First-principles data

orthorhombic Nb12WAl3 (Pmmm, no. 47)
functional: r²SCAN
shortest Nb–Nb bond length: 2.51 Å
shortest Nb–W bond length: 2.87 Å
shortest Nb–Al bond length: 2.89 Å

Li2CaPuO6 (R-3)
functional: r²SCAN
shortest Pu–O bond length: 1.96 Å
shortest Li–O bond length: 2.00 Å
shortest Ca–O bond length: 2.35 Å

monoclinic (H3O)UO2(HSeO3)(SeO4) (P2_1/c, no. 14)
functional: r²SCAN+rVV10
shortest H–O bond length: 0.98 Å
shortest Se–O bond length: 1.63 Å
shortest U–O bond length: 1.77 Å

MnC5O5I (Cmcm)
functional: r²SCAN+U+rVV10
shortest C–O bond length: 1.14 Å
shortest Mn–C bond length: 1.82 Å
shortest Mn–I bond length: 2.73 Å